Calculated properties

[HSE06 on r²SCAN geometries] amorphous InGaZnO4 (cooled at 3 K/ps), H atom (neighbours In at 1.77 Å (which has 5 O); nearest O at 2.44 and 2.62 Å) at an O vacancy holding one H (charge 0; as H on metal; the missing O was bonded to 1 In, 1 Ga and 2 Zn; nearest metals Ga at 1.8 Å, Zn at 2.1 Å, In at 2.4 Å, Zn at 2.5 Å and Ga at 3.5 Å) (remark: not checked against measurements; a learned potential made the glass; it may ionize in a larger cell; this form is never the stable one in HSE06): isotropic ¹H HFCC = 57.6 MHz, A_min(¹H) (hyperfine principal value of smallest magnitude) = 53.7 MHz, ¹H hyperfine interaction along the principal axis of second-strongest coupling = 54.5 MHz, principal value of A(¹H) with the largest magnitude = 64.7 MHz